With r²SCAN, we obtain for HfRh₅As in #123 an average volume of hafnium atoms by Bader partitioning of 11.7 Å3, an average volume of rhodium atoms by Bader partitioning of 16.3 Å3 and an average volume of arsenic atoms by Bader partitioning of 13.3 Å3.

Calculations on AsOF in Pna21 with r2SCAN+rVV10 yield an average volume of arsenic atoms by Bader partitioning of 18.0 Å3, an average volume of oxygen atoms by Bader partitioning of 15.3 Å3 and an average volume of fluorine atoms by Bader partitioning of 15.3 Å3.

With r²SCAN, we obtain for Na₃GaP₂ in #72 an average volume of sodium atoms by Bader partitioning of 10.9 Å3, an average volume of gallium atoms by Bader partitioning of 15.1 Å3 and an average volume of phosphorus atoms by Bader partitioning of 43.8 Å3.

With r2SCAN+rVV10, we obtain for Rb₃MgGe₂Br₉ in #164 an average volume of rubidium atoms by Bader partitioning of 30.8 Å3, an average volume of magnesium atoms by Bader partitioning of 5.9 Å3, an average volume of germanium atoms by Bader partitioning of 16.4 Å3 and an average volume of bromine atoms by Bader partitioning of 38.4 Å3.

With r2SCAN+U, we obtain for Sr₂NiV₁₁O₂₂ in #6 an average volume of strontium atoms by Bader partitioning of 16.3 Å3, an average volume of nickel atoms by Bader partitioning of 9.8 Å3, an average volume of vanadium atoms by Bader partitioning of 7.4 Å3 and an average volume of oxygen atoms by Bader partitioning of 11.7 Å3.

With r²SCAN, we obtain for EuCoSiN in #129 an average volume of europium atoms by Bader partitioning of 16.9 Å3, an average volume of cobalt atoms by Bader partitioning of 14.2 Å3, an average volume of silicon atoms by Bader partitioning of 10.4 Å3 and an average volume of nitrogen atoms by Bader partitioning of 15.8 Å3.

Calculations on Pd₄Pt₃In in #12 with r²SCAN yield an average volume of palladium atoms by Bader partitioning of 14.8 Å3, an average volume of platinum atoms by Bader partitioning of 17.1 Å3 and an average volume of indium atoms by Bader partitioning of 13.7 Å3.

With r2SCAN+rVV10, we obtain for BaCuSbSe₃ in #55 an average volume of barium atoms by Bader partitioning of 26.6 Å3, an average volume of copper atoms by Bader partitioning of 15.0 Å3, an average volume of antimony atoms by Bader partitioning of 29.6 Å3 and an average volume of selenium atoms by Bader partitioning of 32.2 Å3.

With r²SCAN, we obtain for Sr₅Ge₂Sb in #140 an average volume of strontium atoms by Bader partitioning of 23.3 Å3, an average volume of germanium atoms by Bader partitioning of 42.5 Å3 and an average volume of antimony atoms by Bader partitioning of 60.2 Å3.

With r²SCAN, we obtain for Na2LaCeSn2 in P-6m2 an average volume of sodium atoms by Bader partitioning of 11.0 Å3, an average volume of lanthanum atoms by Bader partitioning of 27.8 Å3, an average volume of cerium atoms by Bader partitioning of 27.3 Å3 and an average volume of tin atoms by Bader partitioning of 51.9 Å3.

With r²SCAN, we obtain for ScNbSb in #139 an average volume of scandium atoms by Bader partitioning of 12.3 Å3, an average volume of niobium atoms by Bader partitioning of 18.8 Å3 and an average volume of antimony atoms by Bader partitioning of 32.5 Å3.

Calculations on Sr₂GaSn₃ in #25 with r²SCAN yield an average volume of strontium atoms by Bader partitioning of 21.9 Å3, an average volume of gallium atoms by Bader partitioning of 29.0 Å3 and an average volume of tin atoms by Bader partitioning of 38.5 Å3.

With r2SCAN+rVV10, we obtain for CsRbSn₂Sb₂ in #156 an average volume of cesium atoms by Bader partitioning of 40.9 Å3, an average volume of rubidium atoms by Bader partitioning of 31.3 Å3, an average volume of tin atoms by Bader partitioning of 39.0 Å3 and an average volume of antimony atoms by Bader partitioning of 43.2 Å3.

Calculations on Ac3ZnFe2O9 in P-3m1 with r2SCAN+U yield an average volume of zinc atoms by Bader partitioning of 7.6 Å3, an average volume of iron atoms by Bader partitioning of 6.8 Å3, an average volume of actinium atoms by Bader partitioning of 20.0 Å3 and an average volume of oxygen atoms by Bader partitioning of 11.8 Å3.

Calculations on AcAuZn in #194 with r²SCAN yield an average volume of actinium atoms by Bader partitioning of 26.1 Å3, an average volume of gold atoms by Bader partitioning of 30.5 Å3 and an average volume of zinc atoms by Bader partitioning of 19.7 Å3.

Calculations on BiAuF8 in P21/m with r2SCAN+rVV10 yield an average volume of bismuth atoms by Bader partitioning of 15.8 Å3, an average volume of gold atoms by Bader partitioning of 11.4 Å3 and an average volume of fluorine atoms by Bader partitioning of 14.0 Å3.